DFT results

## Ga₄SbPAs₂ in Pm, 1 + 1 superlattice
PET-OMat-S (machine-learned potential) results
formation energy: -0.27 eV/atom

## Nb₅TaC₃N₃ in P6̄2m, 2 + 2 superlattice
rSCAN results
remark: doubtful: it includes the strain energy of another functional's geometry
formation energy: -1.00 eV/atom

## NbZrN₂ in C2/m
WC results
density of states within about 0.4 eV of the Fermi level: 0.364 states/eV per atom

## V₂TiHfC₂N₂ in P4/mmm, 1 + 1 superlattice
PET-OMat-S (machine-learned potential) results
formation energy: -0.97 eV/atom